When vanadyl hydroxide (VO(OH)2) (#15) is calculated with r2SCAN+rVV10, the net magnetic moment μ is 0.0 μB/atom.
We ran DFT (PBE) on DyIrSb (#189) (remark: 4f moments left out) and found that its net magnetic moment μ is 0.0 μB/atom.
When La5Fe3O12 (#1) is calculated with DFT (PBE), the net magnetic moment μ is 0.2 μB/atom.
When CuScSe2 (#156) is calculated with r2SCAN meta-GGA, the net magnetic moment μ is 0.0 μB/atom.
We ran DFT (PBE) on aluminium arsenate (AlAsO4) (#14) and found that its net magnetic moment μ is 0.0 μB/atom.
We ran r2SCAN meta-GGA on GdIrB2 (#62) (remark: the magnetic order is undecided) and found that its net magnetic moment μ is 1.8 μB/atom.
When Rb2AgCoCl6 (#123) is calculated with r2SCAN+U+rVV10, the net magnetic moment μ is 0.0 μB/atom.
We ran r2SCAN meta-GGA on Ba2B6O11 (#43) and found that its net magnetic moment μ is 0.0 μB/atom.
When Ba2ZnBr4F2 (P-4m2) is calculated with r2SCAN meta-GGA, the net magnetic moment μ is 0.0 μB/atom.
We ran r2SCAN meta-GGA on beta-lithium aluminide (#227) and found that its net magnetic moment μ is 0.0 μB/atom.
When TlVMo3S8 (#194) is calculated with r2SCAN+rVV10, the net magnetic moment μ is 0.0 μB/atom.
Experimentally, Fe2O3 (γ (maghemite)) has a saturation moment per atom of 0.478 μB. When iron sesquioxide (Fe2O3) (#46) is calculated with r2SCAN+U, the net magnetic moment μ is 0.2 μB/atom.
We ran r2SCAN meta-GGA on sodium perchlorate (NaClO4) (#88) and found that its net magnetic moment μ is 0.0 μB/atom.
When K2AuAlAs2 (#51) is calculated with r2SCAN meta-GGA, the net magnetic moment μ is 0.0 μB/atom.
We ran r2SCAN+U on KLaBiFeO6 (#15) and found that its net magnetic moment μ is 0.0 μB/atom.
When CsReN2S (#57) is calculated with r2SCAN meta-GGA, the net magnetic moment μ is 0.0 μB/atom.